Computed values

LDA predicts that a neutral missing Br atom (v<sub>Br</sub>) (site 2 of 3) in orthorhombic Zr<sub>2</sub>IBr<sub>5</sub> in Amm2 (32-atom cell, from the pure elements) (remark: doubtful: it includes the strain energy of another functional's geometry) has an energy of formation of 4.11 eV.

LDA gives a neutral missing Te atom (v<sub>Te</sub>) (site 4 of 5) in monoclinic CdHg<sub>3</sub>ZnTe<sub>5</sub> in Cm (30-atom cell, from the pure elements) (remark: doubtful: it includes the strain energy of another functional's geometry) an energy of formation of 3.09 eV.

rev-vdW-DF2 gives a neutral missing Zr atom (v<sub>Zr</sub>) in hexagonal ZrPd<sub>2</sub>Sb in P6<sub>3</sub>/mmc (32-atom cell, from the pure elements) (remark: doubtful: it includes the strain energy of another functional's geometry) an energy of formation of 2.89 eV.

MACE-MPA-0+D3(BJ) (machine-learned potential) gives a neutral missing La atom (v<sub>La</sub>) (site 2 of 2) in orthorhombic La<sub>2</sub>HfZrO<sub>7</sub> in Imma (44-atom cell, from the pure elements) an energy of formation of 12.05 eV.

MACE-MPA-0 (machine-learned potential) predicts that a neutral missing W atom (v<sub>W</sub>) in tetragonal Co<sub>2</sub>WSi<sub>3</sub> in P-4m2 (24-atom cell, from the pure elements) has an energy of formation of 0.59 eV.

r²SCAN gives a neutral native Ge interstitial (Ge<sub>i</sub>) in triclinic Ge<sub>5</sub>Si<sub>3</sub>C<sub>6</sub> in P1 (28-atom cell, from the pure elements) an energy of formation of 4.80 eV.

SOGGA11 gives a neutral Ti-on-Mo antisite defect (Ti<sub>Mo</sub>) (site 2 of 3) in triclinic Hf<sub>2</sub>TiMo<sub>3</sub>N<sub>6</sub> in P1 (36-atom cell, from the pure elements) (remark: doubtful: it includes the strain energy of another functional's geometry) an energy of formation of -1.89 eV.

HSE06 gives a neutral Ag-on-Ta antisite defect (Ag<sub>Ta</sub>) in hexagonal Ta<sub>2</sub>AgAl<sub>3</sub> in P6<sub>3</sub>/mmc (36-atom cell, from the pure elements) (remark: doubtful: it includes the strain energy of another functional's geometry) an energy of formation of 2.32 eV.

rVV10 gives a neutral Te-on-Se antisite defect (Te<sub>Se</sub>) in a sheet of Sb<sub>2</sub>SeTe<sub>2</sub> (20-atom cell, from the pure elements) (remark: doubtful: it includes the strain energy of another functional's geometry) an energy of formation of 0.23 eV.

r²SCAN predicts that a neutral S vacancy (next to 6 Ti) in ZrTi3C2S2 in P3m1 (32-atom cell, from the pure elements) has an energy of formation of 3.98 eV.

r2SCAN+SOC gives a neutral missing Pt atom (v<sub>Pt</sub>) (6-fold site) in monoclinic Sr<sub>3</sub>Pt<sub>7</sub>Au<sub>2</sub> in C2/m (36-atom cell, from the pure elements) (remark: doubtful: it includes the strain energy of another functional's geometry) an energy of formation of 1.95 eV.

mBEEF gives a neutral Mo vacancy in TiMo2Pt in P42/mmc (32-atom cell, from the pure elements) (remark: doubtful: it includes the strain energy of another functional's geometry) an energy of formation of 2.46 eV.

r²SCAN predicts that a neutral missing Ni atom (v<sub>Ni</sub>) (site 1 of 3) in monoclinic PdNi<sub>3</sub>N in C2/m (30-atom cell, from the pure elements) has an energy of formation of 0.74 eV.

r²SCAN gives a neutral Pd-on-Co antisite defect (Pd<sub>Co</sub>) (next to 11 Co and 1 Pd) in tetragonal Co<sub>8</sub>Pd in I4/mmm (27-atom cell, Pd-rich) an energy of formation of 0.40 eV.

PBEsol gives a neutral Te vacancy (site 2 of 2) in Li2In2STe3 in C2 (32-atom cell, from the pure elements) an energy of formation of 1.71 eV.

r2SCAN+rVV10 gives a neutral missing C atom (v<sub>C</sub>) in monoclinic PbC<sub>2</sub>N<sub>2</sub>S<sub>2</sub> in C2/c (28-atom cell, from the pure elements) an energy of formation of 1.80 eV.

PET-OMat-S (machine-learned potential) gives a neutral missing Se atom (v<sub>Se</sub>) (site 2 of 2) in orthorhombic Cd<sub>2</sub>SSe in Pmm2 (24-atom cell, from the pure elements) an energy of formation of 2.65 eV.

HSE06 predicts that a neutral In-on-W antisite in WInO4 in Cmmm (24-atom cell, from the pure elements) (remark: doubtful: it includes the strain energy of another functional's geometry) has an energy of formation of 0.36 eV.

PET-MAD-S 1.6 (machine-learned potential) gives a neutral Ru vacancy in RuRh5Pd2 in I4/mmm (32-atom cell, from the pure elements) an energy of formation of 1.73 eV.

BEEF-vdW gives neutral interstitial B (B<sub>i</sub>) in tetragonal VCoPt<sub>14</sub> in P4/mmm (32-atom cell, from the pure elements) (remark: doubtful: it includes the strain energy of another functional's geometry) an energy of formation of 0.29 eV.

r²SCAN gives a neutral Ir-on-In antisite in HfIrIn in P-62m (27-atom cell, from the pure elements) an energy of formation of 0.82 eV.

PET-OMat-S (machine-learned potential) predicts that a neutral Hf-on-V antisite in Hf2V3Co in R-3m (24-atom cell, from the pure elements) has an energy of formation of 0.89 eV.

LDA predicts that a neutral Ga vacancy in GaAlS3 in R32 (40-atom cell, from the pure elements) (remark: doubtful: it includes the strain energy of another functional's geometry) has an energy of formation of 4.82 eV.

BLYP gives a neutral O vacancy in Ir2HgO6 in P-31m (27-atom cell, from the pure elements) (remark: doubtful: it includes the strain energy of another functional's geometry) an energy of formation of 1.90 eV.

PBEsol gives neutral interstitial Ag (Ag<sub>i</sub>) in 4H-silicon carbide in P6<sub>3</sub>mc (72-atom cell, from the pure elements) an energy of formation of 10.06 eV.

PBEsol gives a neutral La-on-Ru antisite defect (La<sub>Ru</sub>) in tetragonal SrCa<sub>2</sub>LaRu in P4/mmm (30-atom cell, from the pure elements) an energy of formation of 1.81 eV.

r²SCAN gives a neutral Fe-on-In antisite defect (Fe<sub>In</sub>) in cubic Fe<sub>6</sub>ZnInN<sub>2</sub> in Fm-3m (40-atom cell, from the pure elements) (remark: doubtful: it includes the strain energy of another functional's geometry) an energy of formation of -0.92 eV.

MACE-MPA-0 (machine-learned potential) predicts that a neutral Pd-on-Zn antisite (4-fold site) in Sr2Pd2Zn3 in C2/m (28-atom cell, from the pure elements) has an energy of formation of -0.20 eV.

HSE06 predicts that a neutral missing Al atom (v<sub>Al</sub>) (site 4 of 4) in monoclinic Rh<sub>2</sub>Ni<sub>5</sub>Al<sub>7</sub> in P2/m (28-atom cell, from the pure elements) (remark: doubtful: it includes the strain energy of another functional's geometry) has an energy of formation of 2.78 eV.

PBEsol gives a neutral missing Li atom (v<sub>Li</sub>) (4-fold site) in orthorhombic Li<sub>2</sub>SO<sub>4</sub> (lithium sulfate) in Cmcm (42-atom cell, from the pure elements) an energy of formation of 5.07 eV.

mBEEF gives a neutral Pd vacancy (site 2 of 5) in YTi3Pd12 in P4/mmm (32-atom cell, from the pure elements) (remark: doubtful: it includes the strain energy of another functional's geometry) an energy of formation of 2.21 eV.

HSE06 gives a neutral missing In atom (v<sub>In</sub>) in rhombohedral YInSe<sub>3</sub> in R-3 (30-atom cell, from the pure elements) (remark: doubtful: it includes the strain energy of another functional's geometry) an energy of formation of 5.39 eV.